Computed values

amorphous phase of InGaZnO₄ (270 K/ps quench), O atom (bonded to 1 In and 2 Ga; 2.84 Å from the defect) at interstitial H (charge +1; as a hydroxyl; nearest metals Ga at 2.5 Å, Zn at 2.5 Å, Ga at 2.7 Å, Ga at 3.4 Å and In at 3.4 Å) by r2SCAN meta-GGA (remark: not checked against measurements; a learned potential made the glass; without the cell's charged background, about 0.2 eV higher per unit of positive charge; with the core hole its sign may differ) → O 1s binding energy shift in the initial-state approximation, relative to the O mean in the pristine film 0.42 eV, change in the atom's initial-state O 1s binding energy on introducing the defect 0.15 eV
amorphous indium gallium zinc oxide with an atomic ratio of In:Ga:Zn = 1:3:2, O atom (neighbours Ga at 1.85 Å (which has 4 O), Ga at 1.87 Å (4 O), Zn at 2.14 Å (3 O), Zn at 2.31 Å (4 O); 2.53 Å from the defect) at an O vacancy (charge 0; the missing O was bonded to 1 Ga and 3 Zn; nearest metals Zn at 1.4 Å, Ga at 1.6 Å, Zn at 2.0 Å, Zn at 2.0 Å and Ga at 3.1 Å) by r2SCAN meta-GGA (remark: not checked against measurements; a learned potential made the glass; with the core hole its sign may differ) → O 1s binding energy shift in the initial-state approximation, relative to the O mean in the pristine film 0.61 eV, change in the atom's initial-state O 1s binding energy on introducing the defect 0.55 eV
amorphous-phase Ga₂O₃, O atom (bonded to 3 Ga; 3.48 Å from the defect) at an O vacancy (charge +2; the missing O was bonded to 3 Ga; nearest metals Ga at 2.2 Å, Ga at 2.3 Å, Ga at 2.7 Å, Ga at 3.3 Å and Ga at 3.8 Å) by r2SCAN meta-GGA (remark: not checked against measurements; a learned potential made the glass; without the cell's charged background, about 0.2 eV higher per unit of positive charge; with the core hole its sign may differ) → O 1s binding energy shift in the initial-state approximation, relative to the O mean in the pristine film 0.22 eV, change in the atom's initial-state O 1s binding energy on introducing the defect -0.03 eV
amorphous oxide of In and Ga in the atomic ratio 1:1, O atom (bonded to 1 In and 2 Ga; to 2 In and 2 Ga without the defect; 3.96 Å from the defect) at an O vacancy (charge +2; the missing O was bonded to 1 In and 2 Ga; nearest metals In at 2.1 Å, Ga at 2.2 Å, Ga at 2.3 Å, Ga at 2.7 Å and Ga at 3.2 Å) by r2SCAN meta-GGA (remark: not checked against measurements; a learned potential made the glass; includes a lasting rearrangement of the glass; without the cell's charged background, about 0.2 eV higher per unit of positive charge; with the core hole its sign may differ) → O 1s binding energy shift in the initial-state approximation, relative to the O mean in the pristine film 0.24 eV, change in the atom's initial-state O 1s binding energy on introducing the defect -0.24 eV